Computed values

| Compound | Symmetry | Functional | Remark | Magnetic moment [μB per atom] |
|---|---|---|---|---|
| NiTh2N3 | Immm | r²SCAN | the magnetic order is undecided | 0.00 |
| Li3Ag14IBr18 | P31m | r2SCAN+D4 | - | 0.00 |
| Ti3CuAu2 | Pmma | r²SCAN | the magnetic order is undecided | 0.00 |
| Mg13Co3O16 | Pm-3m | HSE06 | - | 0.00 |
| KCuHfSe3 | Pnma | r²SCAN | - | 0.00 |
| eulytite (Bi4Si3O12) | - | r2SCAN+rVV10 | - | 0.00 |
| NiScTe2 | Pmna | r²SCAN | - | 0.00 |
| La5Au2Bi3Sb2 | R3m | r2SCAN+D4 | - | 0.00 |